4H-SiC in P63mc, As on Si's site next to vanadium (V, which isn't a vacancy) on Si's site, 4H polytype, charge 0, spin 1, on the hexagonal site of Si and the quasi-cubic site of Si, about Cs symmetry, nucleus: Si with 4 C at 1.84 to 1.90 Å, 3.1 Å from the atom with the most spin, mean of 2 alike
functional: PBEsol on HSE06 geometries
remark: the isotropic part lacks core polarization
isotropic ²⁹Si hyperfine parameter A$_{iso}$: -18.4 MHz
²⁹Si anisotropic HFCC A$_{aniso}$ (A∥ = A$_{iso}$ + 2A_aniso): -0.98 MHz

S replacing O near the interface of amorphous HfO$_{2}$ on a single MoS$_{2}$ layer, z = 1.4 Å into a-HfO$_{2}$ (z = 0 at interface 2), bonding neighbors: 4 Hf
functional: HISS
remark: one site in one model; includes a wider rearrangement of the stack; not converged with the cell's size; the same calculation in HSE06 missed its lab check
effective U for charge state +1: -0.95 eV